Within r2SCAN+rVV10, a cluster of 6 Pt atoms on the clean β-Mo$_2$N(001) surface (adsorbed without reacting with the surface) (remark: this method missed its lab check; the slab's magnetism may be an artefact) is found to have an energy of the heaped or upright form less the flat-lying form of 0.92 eV. Within r2SCAN+rVV10, a 5-atom copper nucleus on the clean RuAl(110) surface (adsorbed without reacting with the surface) (remark: this method missed its lab check; the program warned about an electronic state; the slab's magnetism may be an artefact) is found to have an energy of the heaped or upright form less the flat-lying form of 0.68 eV. a 6-atom W cluster on Ru(0001) (unreacted with the surface) was studied in DFT (PBEsol) (remark: the same calculation in r2SCAN+rVV10 missed its lab check; a larger cell may hold a lower, longer shape), where its energy of the heaped or upright form less the flat-lying form equals 1.08 eV. Within r2SCAN+rVV10, a 6-atom Mo cluster on W(110) (unreacted with the surface) (remark: this method missed its lab check; the program warned about an electronic state) is found to have an energy of the heaped or upright form less the flat-lying form of 2.05 eV. Sb_5 cluster on monolayer WSe$_2$ (adsorbed without reacting with the surface) was studied in rev-vdW-DF2 (remark: the same calculation in r2SCAN+rVV10 missed its lab check), where its energy of the heaped or upright form less the flat-lying form equals -0.81 eV. Within rev-vdW-DF2, a 2-atom Cu cluster on α-cristobalite SiO2(101) with 4.9 Si-H per nm² (unreacted with the surface) (remark: the same calculation in r2SCAN+rVV10 missed its lab check) is found to have an energy of the heaped or upright form less the flat-lying form of 0.00 eV. Within DFT (PBEsol), a 4-atom Mo cluster on the β-Si$_3$N$_4$(10$\bar{1}$0) surface terminated by 4.5 NH$_2$ and 4.5 NH per nm² (adsorbed without reacting with the surface) (remark: the same calculation in r2SCAN+rVV10 missed its lab check; may include a change of the surface itself; rests on an intact structure that is metastable against reacting with the surface) is found to have an energy of the heaped or upright form less the flat-lying form of -0.53 eV. 6-atom Cu cluster on a free-standing MoS$_2$ monolayer with 1/16 of the top-layer S atoms removed (adsorbed without reacting with the surface) was studied in rev-vdW-DF2 (remark: the same calculation in r2SCAN+rVV10 missed its lab check; the flat form isn't level), where its energy of the heaped or upright form less the flat-lying form equals -1.11 eV. Within DFT (PBEsol), Ta_4 on Si(111):CH$_3$, one CH$_3$ per outermost Si atom (adsorbed without reacting with the surface) (remark: the same calculation in r2SCAN+rVV10 missed its lab check; may include a change of the surface itself; rests on an intact structure that is metastable against reacting with the surface) is found to have an energy of the heaped or upright form less the flat-lying form of -1.09 eV. Within DFT (PBEsol), a cluster of 4 In atoms on the bare monoclinic HfO$_2$($\bar{1}$11) surface (adsorbed without reacting with the surface) (remark: the same calculation in r2SCAN+rVV10 missed its lab check) is found to have an energy of the heaped or upright form less the flat-lying form of 0.20 eV. a 6-atom Cu cluster on bare bixbyite In2O3(111) (adsorbed without reacting with the surface) was studied in HSE06+D3(BJ)//r2SCAN+rVV10 (remark: the same calculation in r2SCAN+rVV10 missed its lab check), where its energy of the heaped or upright form less the flat-lying form equals -0.08 eV. Within r2SCAN+rVV10, a 5-atom Ag cluster on TiN(111) capped by 1 ML O occupying the N sites of the following layer (adsorbed without reacting with the surface) (remark: this method missed its lab check; the flat form may be barely stable, or a saddle; an idealized termination; the flat form isn't level) is found to have an energy of the heaped or upright form less the flat-lying form of -0.35 eV. Within DFT (PBEsol), adsorbed Pt cluster of size n = 6 on Pt(111) (adsorbed without reacting with the surface) (remark: the same calculation in r2SCAN+rVV10 missed its lab check; a larger cell may hold a lower, longer shape) is found to have an energy of the heaped or upright form less the flat-lying form of 0.69 eV. Within r2SCAN+rVV10, a 5-atom Ni cluster on Ta(110) (unreacted with the surface) (remark: this method missed its lab check) is found to have an energy of the heaped or upright form less the flat-lying form of 1.60 eV. Within rev-vdW-DF2, Mo2 adsorbed on single-layer 1T-PtSe$_2$ (adsorbed without reacting with the surface) (remark: the same calculation in r2SCAN+rVV10 missed its lab check; rests on an intact structure that is metastable against reacting with the surface) is found to have an energy of the heaped or upright form less the flat-lying form of 0.50 eV. a 4-atom Ti cluster on bare θ-TaN(0001), ending in Ta (unreacted with the surface) was studied in RPBE (remark: the same calculation in r2SCAN+rVV10 missed its lab check), where its energy of the heaped or upright form less the flat-lying form equals 2.21 eV.